We ran DFT-PBEsol on CsTaS3 (P63mc) (-2% biaxial strain in the (0001) plane) and found that its strain energy per atom is 3.076 meV per atom and its average in-plane stress (tensile positive) is -0.987 GPa.
We ran CHGNet 0.3.0 (machine-learned potential) on monoclinic AlNbO4 (C2/m) (+1% uniaxial strain along [001], other dimensions held) and found that its strain energy per atom is 1.041 meV per atom and its σ_uniaxial (tensile > 0) is 2.655 GPa.
When AlTaO4 (Cmmm) (+2% biaxial strain in the (100) plane, other dimensions held) is calculated with DFT-PBE, the strain energy per atom is 13.76 meV per atom and the average in-plane stress (tensile positive) is 10.29 GPa.
When Mg2SnSiAs4 (I-4) (-1% biaxial strain in the (110) plane) is calculated with hybrid DFT (HSE06) (remark: doubtful: it includes the strain energy of another functional's geometry), the strain energy per atom is 1.580 meV per atom.
We ran PET-MAD-S 1.6 (machine-learned potential) on a nanosheet of Sn3Ge5S4Se4 (+2% biaxial strain in its plane) (remark: doubtful: it relaxed to a cell whose proportions differ from the given one's by over 8%) and found that its strain energy per atom is 4.378 meV per atom and its mean normal membrane stress (tension positive) is 1.502 N/m.
When SiGe (R-3m) (-1% uniaxial strain along [11-20]) is calculated with DFT-PBE, the strain energy per atom is 1.003 meV per atom and the σ_uniaxial (tensile > 0) is -1.414 GPa.
We ran MACE-MPA-0+D3(BJ) (machine-learned potential) on W2Mo2S7Se (Cm) (+1% uniaxial strain along [001], other dimensions held) and found that its strain energy per atom is 1.391 meV per atom and its σ_uniaxial (tensile > 0) is 2.428 GPa.
We ran GFN1-xTB (tight binding) on GeSi3 (P2/m) (+1% uniaxial strain along [100], other dimensions held) and found that its strain energy per atom is 1.113 meV per atom and its σ_uniaxial (tensile > 0) is 1.573 GPa.
When Ba2CaTi3O9 (P4/mmm) (+0.5% biaxial strain in the (001) plane) is calculated with DFT-PBE, the strain energy per atom is 0.590 meV per atom and the average in-plane stress (tensile positive) is 1.609 GPa.
We ran DFT-PBEsol on Ni2GeSi (Pmm2) (-1% biaxial strain in the (001) plane) (remark: doubtful) and found that its strain energy per atom is 2.372 meV per atom.
When Ti2ZrSnO8 (I-4) (+2.4% uniaxial strain along [001]) is calculated with PET-OMAD-S+D3(BJ) (machine-learned potential), the strain energy per atom is 3.919 meV per atom and the σ_uniaxial (tensile > 0) is 4.839 GPa.
When cassiterite (tin(IV) oxide) (+2.4% shear strain between [100] and [001]) is calculated with AM05, the strain energy per atom is 1.770 meV per atom and the shear stress τ is 1.854 GPa.
We ran DFT (LDA) on a nanosheet of NbWTe4 (+1% uniaxial strain along a shortest lattice vector) and found that its strain energy per atom is 0.630 meV per atom and its 2D uniaxial stress σ (positive in tension) is 0.769 N/m.
When WO3 (tungstic oxide) (Pm-3m) (+2.4% uniaxial strain along [111], other dimensions held) is calculated with MACE-MPA-0 (machine-learned potential), the strain energy per atom is 7.404 meV per atom and the σ_uniaxial (tensile > 0) is 6.816 GPa.
We ran DFT (LDA) on HfZrSi2O8 (I-4m2) (-3% biaxial strain in the (001) plane) and found that its strain energy per atom is 27.52 meV per atom and its average in-plane stress (tensile positive) is -14.51 GPa.
We ran MACE-MPA-0 (machine-learned potential) on ScInGa2Al2N6 (Cm) (+1% biaxial strain in the (100) plane) and found that its strain energy per atom is 1.992 meV per atom and its average in-plane stress (tensile positive) is 2.533 GPa.
We ran DFT-PBEsol on BaSrTi2O6 (BST 50/50) (P4/mmm) (+2.4% biaxial strain in the (100) plane, other dimensions held) and found that its strain energy per atom is 16.91 meV per atom and its average in-plane stress (tensile positive) is 9.076 GPa.
We ran PET-OMat-S (machine-learned potential) on CeRhCd2In3 (P-4m2) (+3% biaxial strain in the (100) plane, other dimensions held) and found that its strain energy per atom is 18.59 meV per atom and its average in-plane stress (tensile positive) is 3.733 GPa.
When ZrCuSi2 (P4/nmm) (-3% biaxial strain in the (001) plane) is calculated with PET-MAD-S 1.6 (machine-learned potential), the strain energy per atom is 21.59 meV per atom and the average in-plane stress (tensile positive) is -7.889 GPa.
When SiO2 (silicon(IV) oxide) (Fddd) (+1% uniaxial strain along [100], other dimensions held) is calculated with SevenNet-l3i5 (machine-learned potential), the strain energy per atom is 0.816 meV per atom and the σ_uniaxial (tensile > 0) is 1.869 GPa.
When Mg4ZnO5 (R-3m) (+1.5% biaxial strain in the (10-10) plane) is calculated with rigid-ion Morse (force field), the strain energy per atom is 4.426 meV per atom and the average in-plane stress (tensile positive) is 4.871 GPa.
We ran PET-MAD-S 1.6 (machine-learned potential) on Ga3AlO6 (Cm) (-2% uniaxial strain along [010]) and found that its strain energy per atom is 4.029 meV per atom and its σ_uniaxial (tensile > 0) is -6.241 GPa.
When SnSi3O8 (Immm) (-2% biaxial strain in the (001) plane) is calculated with SevenNet-l3i5 (machine-learned potential), the strain energy per atom is 17.53 meV per atom and the average in-plane stress (tensile positive) is -16.03 GPa.
We ran DFT-PBE on SnGeSeTe (Amm2) (-0.75% biaxial strain in the (001) plane) and found that its strain energy per atom is 1.302 meV per atom and its average in-plane stress (tensile positive) is -0.977 GPa.
We ran PET-OMat-S+D3(BJ) (machine-learned potential) on 6H-carborundum (+2% biaxial strain in the (0001) plane, other dimensions held) and found that its strain energy per atom is 14.90 meV per atom and its average in-plane stress (tensile positive) is 11.06 GPa.
When In3AlO6 (R3) (-1% biaxial strain in the (10-10) plane) is calculated with DFT (LDA), the strain energy per atom is 2.309 meV per atom and the average in-plane stress (tensile positive) is -2.991 GPa.
When Bi2Sb2Se3Te3 (Cm) (+3.38% shear strain between [001] and [010]) is calculated with PBE+D4, the strain energy per atom is 3.167 meV per atom and the shear stress τ is 0.976 GPa.
When CdHgTe2 (Pmc21) (+2.4% uniaxial strain along [100]) is calculated with PET-OMAD-S (machine-learned potential), the strain energy per atom is 1.972 meV per atom and the σ_uniaxial (tensile > 0) is 0.779 GPa.
When a nanosheet of CdSn3O4 (+1% uniaxial strain in its plane, at right angles to a shortest lattice vector) is calculated with DFT-PBEsol, the strain energy per atom is 0.580 meV per atom and the 2D uniaxial stress σ (positive in tension) is 0.624 N/m.
We ran EAM (force field) on Co3Ag (Pmmm) (-3% biaxial strain in the (001) plane) and found that its strain energy per atom is 12.97 meV per atom and its average in-plane stress (tensile positive) is -5.212 GPa.
When HfZrO4 (hafnium zirconate) (Pmmn) (+1.6% biaxial strain in the (001) plane) is calculated with DFT-PBE, the strain energy per atom is 9.237 meV per atom and the average in-plane stress (tensile positive) is 8.316 GPa.
When CuPt-ordered GaAlAs2 (-2.25% uniaxial strain along [0001], other dimensions held) is calculated with DFT-PBE, the strain energy per atom is 5.445 meV per atom and the σ_uniaxial (tensile > 0) is -3.111 GPa.